{"compound": "(001)-oriented rock-salt indium nitride surface", "space_group": "Fm-3m, cubic", "system": "7.1 Å slab", "method": "RPBE", "remark": "doubtful", "density of states within about 0.2 eV of the Fermi energy [states/eV per atom]": 0.172}
{"compound": "Ta", "system": "(111) film, about 10 Å thick, with Ti for the outermost Ta", "method": "DFT-PBE", "density of states within about 0.2 eV of the Fermi energy [states/eV per atom]": 1.411, "electron spin polarization in an energy window around E_F [%]": 8.25, "largest atomic spin magnetic moment [μB]": 0.650}
{"compound": "Ti3Pb", "system": "(0001) film, about 10 Å thick, with Al for the outermost Pb", "method": "WC", "density of states within about 0.2 eV of the Fermi energy [states/eV per atom]": 1.343, "electron spin polarization in an energy window around E_F [%]": 14.69, "largest atomic spin magnetic moment [μB]": 0.467}
{"compound": "tetragonal Fe2PCl", "space_group": "P4mm, tetragonal", "system": "2D sheet, 3 monolayers", "method": "DFT (LDA)", "remark": "doubtful", "density of states within about 0.2 eV of the Fermi energy [states/eV per atom]": 0.755}
{"compound": "(11-20)-oriented hexagonal antiperovskite NaBa3N surface", "system": "16.7 Å slab", "method": "r²SCAN+D3(BJ)", "density of states within about 0.2 eV of the Fermi energy [states/eV per atom]": 0.743}
{"compound": "orthorhombic palladium disulfide (PdS2)", "space_group": "Pbca, orthorhombic", "system": "(100)-oriented surface, 8.3 Å slab", "method": "DFT-PBEsol", "density of states within about 0.2 eV of the Fermi energy [states/eV per atom]": 0.271}
{"compound": "(010)-oriented orthorhombic Zr2SiGe surface", "space_group": "Pmn21, orthorhombic", "system": "21.0 Å slab", "method": "DFT-PBEsol", "density of states within about 0.2 eV of the Fermi energy [states/eV per atom]": 0.427}
{"compound": "(110)-oriented full-Heusler MnRh2Sn surface", "system": "6.6 Å slab", "method": "DFT-PBEsol", "density of states within about 0.2 eV of the Fermi energy [states/eV per atom]": 0.730, "electron spin polarization in an energy window around E_F [%]": 15.57, "largest atomic spin magnetic moment [μB]": 3.811}
{"compound": "tetragonal tantalum vanadium carbide TaVC2", "space_group": "P4/mmm, tetragonal", "method": "DFT-r2SCAN", "density of states within about 0.2 eV of the Fermi energy [states/eV per atom]": 0.487, "mean Fermi velocity ⟨v_F⟩ [10⁵ m/s]": 5.376}
{"compound": "(11-20)-oriented trigonal Ge3C surface", "space_group": "P3m1, trigonal", "system": "3.6 Å slab", "method": "DFT-PBE", "density of states within about 0.2 eV of the Fermi energy [states/eV per atom]": 0.154}
{"compound": "1T-TiTe2", "space_group": "P-3m1", "system": "sheet, 1 layer", "method": "r²SCAN+D3(BJ)", "density of states within about 0.2 eV of the Fermi energy [states/eV per atom]": 0.414}
{"compound": "orthorhombic tantalum iridium silicide TaIrSi2", "space_group": "Pmn21, orthorhombic", "method": "DFT-PBEsol", "density of states within about 0.2 eV of the Fermi energy [states/eV per atom]": 0.400}
{"compound": "(010)-oriented orthorhombic cobalt nickel silicide CoNiSi2 surface", "space_group": "Pmn21, orthorhombic", "system": "5.2 Å slab", "method": "RPBE", "density of states within about 0.2 eV of the Fermi energy [states/eV per atom]": 1.000}
{"compound": "In", "system": "(10-11) film, about 12 Å thick, with Sb for the outermost In", "method": "PW91", "density of states within about 0.2 eV of the Fermi energy [states/eV per atom]": 0.477}
{"compound": "NbRu2Al", "space_group": "Fm-3m", "system": "(110) surface, 8.6 Å film", "method": "vdW-DF-cx", "density of states within about 0.2 eV of the Fermi energy [states/eV per atom]": 0.555}
{"compound": "platinum (Pt)", "system": "film, in (111) orientation,, approx. thickness 9 Å, Rh instead of the outermost Pt", "method": "DFT-PBEsol", "density of states within about 0.2 eV of the Fermi energy [states/eV per atom]": 2.079, "electron spin polarization in an energy window around E_F [%]": 0.61, "largest atomic spin magnetic moment [μB]": 0.615}